DFT results

[GGA-PBEsol] Ga4PAs3 [P-4m2], Ge substituting for P, 1 in 4: substitutional energy = 1.29 eV
[HSE] Y₅Co₂Si [#69], point defect Hf_Y (5-fold site), 1 in 20: substitutional energy = 0.06 eV
[r2SCAN+D4+SOC] roquesite (CuInS₂), point defect Sr_In, 1 in 8 (remark: doubtful: it includes the strain energy of another functional's geometry): substitutional energy = -1.54 eV
[r2SCAN+SOC] Cu₂HgGeS₃Se [#8], point defect As_Se, 1 in 4 (remark: doubtful: it includes the strain energy of another functional's geometry): substitutional energy = 0.91 eV
[GGA-PBEsol] D03 Fe₃Al, point defect Sc_Al, 1 in 8: substitutional energy = 1.19 eV
[HSE] CaPd12 [P6/mmm], Co substituting for Pd (10-fold site), 1 in 36 (remark: doubtful: it includes the strain energy of another functional's geometry): substitutional energy = -1.71 eV
[GGA-PBEsol] CaRh₂GaSi [#107], point defect As_Si, 1 in 5: substitutional energy = 0.16 eV
[r²SCAN] AcRhH₆ [#166], point defect Ti_Rh, 1 in 4: substitutional energy = 2.15 eV
[r²SCAN] Ti₂Ir₂Au [#127], point defect Co_Ir, 1 in 12: substitutional energy = 1.14 eV
[mBEEF] NiAl3 [Pnma], Pb substituting for Al (3-fold site), 1 in 24 (remark: doubtful: it includes the strain energy of another functional's geometry): substitutional energy = 1.99 eV
[MS-PBEl] 2H-ScCuO2 [P63/mmc], Ir substituting for Sc, 1 in 8 (remark: doubtful: it includes the strain energy of another functional's geometry): substitutional energy = 8.63 eV
[GGA-PBEsol] Sn2GeSi3N8 [R3m], Ce substituting for Sn (4-fold site), 1 in 4: substitutional energy = -1.49 eV
[LDA] PoSbI [#12], point defect Se_I, 1 in 12: substitutional energy = 1.45 eV
[r²SCAN] ZrTiSe₄ [#10], point defect N_Se (next to 2 Ti and 1 Zr), 1 in 16 (remark: doubtful: it includes the strain energy of another functional's geometry): substitutional energy = 0.78 eV
[r2SCAN+SOC] LaRhP [I41md], Y substituting for La, 1 in 10 (remark: doubtful: it includes the strain energy of another functional's geometry): substitutional energy = 0.09 eV
[MACE-MPA-0 (machine-learned potential)] La₃AlN [#166], point defect S_N, 1 in 7: substitutional energy = 0.11 eV